Within r2SCAN, Ti diffusion along the Σ7 (21-30)[0001] symmetric tilt grain boundary in hcp Ru (remark: this method missed its lab check) is found to have a substitutional Ti energy relative to the most stable Ti site there of 0.00 eV, a relative stability of the Ti_Ru–V_Ru pair (energy above the most stable Ti state there) of 1.39 eV and an energy penalty for Ti as an interstitial or interstitialcy relative to its most stable state there of 1.14 eV.

Ti diffusion along the Σ11 (113)[1-10] symmetric tilt grain boundary in fcc Al was studied in RPBE (remark: the same calculation in r2SCAN missed its lab check), where its substitutional Ti energy relative to the most stable Ti site there equals 0.00 eV, its relative stability of the Ti_Al–V_Al pair (energy above the most stable Ti state there) equals 0.55 eV and its energy penalty for Ti as an interstitial or interstitialcy relative to its most stable state there equals 1.48 eV.

titanium diffusion along the CSL heterointerface of Mo(110) and β-phase Si<sub>3</sub>N<sub>4</sub>(0001) (matched at 15:2 surface cells, rotated by 19.5°, Si3N4 strained by 3.6% and 1.5%) was studied in r2SCAN (remark: this method missed its lab check; an idealized interface), where its substitutional Ti energy relative to the most stable Ti site there equals 0.00 eV, its relative stability of the Ti_Mo–V_Mo pair (energy above the most stable Ti state there) equals 0.73 eV and its energy penalty for Ti as an interstitial or interstitialcy relative to its most stable state there equals 0.48 eV.